Computed values

Compound  Functional  Remark  net spin moment [μB/atom]
orthorhombic CrLaO3  DFT-PBEsol  not the ground state  0.60